First-principles data

crystal & space group & theory & result \\
\hline
SrFI & P4/nmm & r²SCAN & volume 27.6 Å³/atom \\
HgZn$_3$TeS$_3$ & Cm & WC & ΔH$_f$ -0.60 eV/atom \\